First-principles data

Calculations on a surface N atom (bonded to 5 Ti, and to C of the adsorbate; 0.1 Å below the adsorbate-free surface's top heavy atom) beside intact adsorbed CO2 on bare TiN(100) (coverage 0.86 per nm²) with r²SCAN+rVV10 yield a length of the shortest nitrogen–titanium bond of 2.13 Å, a longest N–Ti bond of 2.26 Å and a length of the N-C bond to the adsorbed species of 1.40 Å.